r²SCAN+rVV10 predicts that SrLaAuSe2S [#63] has an average on-site IFC (Sr) of 54 N/m, an average on-site IFC (La) of 120 N/m, an average on-site IFC (Au) of 47 N/m, an average on-site IFC (Se) of 86 N/m and an average on-site IFC (S) of 92 N/m. r²SCAN+U gives HfV2F8 [#12] an average on-site IFC (Hf) of 488 N/m, an average on-site IFC (V) of 226 N/m and an average on-site IFC (F) of 130 N/m. r²SCAN predicts that CoAlCr4S8 [#216] has an average on-site IFC (Co) of 109 N/m, an average on-site IFC (Al) of 183 N/m, an average on-site IFC (Cr) of 192 N/m and an average on-site IFC (S) of 159 N/m. r²SCAN+U predicts that brownmillerite Ca2Cr2O5 has an average on-site IFC (Ca) of 120 N/m, an average on-site IFC (Cr) of 376 N/m and an average on-site IFC (O) of 194 N/m. r²SCAN+rVV10 predicts that CsLa2CuSe4 [Cmcm] has an average on-site IFC (Cs) of 38 N/m, an average on-site IFC (La) of 115 N/m, an average on-site IFC (Cu) of 47 N/m and an average on-site IFC (Se) of 88 N/m. r²SCAN predicts that bct triiron boride has an average on-site IFC (Fe) of 186 N/m and an average on-site IFC (B) of 145 N/m. r²SCAN+U gives FeAuF6 [#148] an average on-site IFC (Fe) of 311 N/m, an average on-site IFC (Au) of 364 N/m and an average on-site IFC (F) of 115 N/m. r²SCAN+U predicts that Nb2MoO6 [#13] has an average on-site IFC (Nb) of 400 N/m, an average on-site IFC (Mo) of 293 N/m and an average on-site IFC (O) of 204 N/m. r²SCAN+U predicts that quadruple perovskite TbCu3Fe4O12 has an average on-site IFC (Tb) of 116 N/m, an average on-site IFC (Cu) of 359 N/m, an average on-site IFC (Fe) of 243 N/m and an average on-site IFC (O) of 206 N/m. r²SCAN gives YFe4Ge2 [#136] an average on-site IFC (Y) of 119 N/m, an average on-site IFC (Fe) of 126 N/m and an average on-site IFC (Ge) of 171 N/m. r²SCAN predicts that CaLaAl3O7 [Cmm2] has an average on-site IFC (Ca) of 99 N/m, an average on-site IFC (La) of 187 N/m, an average on-site IFC (Al) of 481 N/m and an average on-site IFC (O) of 256 N/m. r²SCAN predicts that lutetium oxysulfide [#164] has an average on-site IFC (Lu) of 225 N/m, an average on-site IFC (O) of 188 N/m and an average on-site IFC (S) of 125 N/m. r²SCAN gives HgBeSe2 [#33] an average on-site IFC (Hg) of 70 N/m, an average on-site IFC (Be) of 106 N/m and an average on-site IFC (Se) of 134 N/m. r²SCAN gives Mn3AlB4 [#47] an average on-site IFC (Mn) of 202 N/m, an average on-site IFC (Al) of 152 N/m and an average on-site IFC (B) of 257 N/m. r²SCAN gives Au3SnP7 [P21/m] an average on-site IFC (Au) of 86 N/m, an average on-site IFC (Sn) of 135 N/m and an average on-site IFC (P) of 206 N/m. r²SCAN gives Ga2SiO4F2 [#62] an average on-site IFC (Ga) of 328 N/m, an average on-site IFC (Si) of 678 N/m, an average on-site IFC (O) of 317 N/m and an average on-site IFC (F) of 167 N/m. r²SCAN gives silver tetrafluoroaurate [#70] an average on-site IFC (Ag) of 49 N/m, an average on-site IFC (Au) of 531 N/m and an average on-site IFC (F) of 128 N/m. r²SCAN predicts that CsTl(SO4)2 [#147] has an average on-site IFC (Cs) of 30 N/m, an average on-site IFC (Tl) of 221 N/m, an average on-site IFC (S) of 1167 N/m and an average on-site IFC (O) of 343 N/m. r²SCAN+U gives LaCoSeO6 [P312] an average on-site IFC (La) of 158 N/m, an average on-site IFC (Co) of 521 N/m, an average on-site IFC (Se) of 637 N/m and an average on-site IFC (O) of 249 N/m. r²SCAN+rVV10 gives Sc2Te3 [R-3] an average on-site IFC (Sc) of 100 N/m and an average on-site IFC (Te) of 91 N/m. r²SCAN gives Er3Au3Sb4 [I-43d] an average on-site IFC (Er) of 79 N/m, an average on-site IFC (Au) of 116 N/m and an average on-site IFC (Sb) of 118 N/m. r²SCAN+rVV10 gives potassium hexachlorocadmate [#167] an average on-site IFC (K) of 32 N/m, an average on-site IFC (Cd) of 96 N/m and an average on-site IFC (Cl) of 47 N/m. r²SCAN gives GdY3V4O16 [#21] an average on-site IFC (Gd) of 215 N/m, an average on-site IFC (Y) of 203 N/m, an average on-site IFC (V) of 819 N/m and an average on-site IFC (O) of 244 N/m. r²SCAN+rVV10 predicts that Sr2ZnBiAs [#11] has an average on-site IFC (Sr) of 61 N/m, an average on-site IFC (Zn) of 88 N/m, an average on-site IFC (Bi) of 73 N/m and an average on-site IFC (As) of 116 N/m.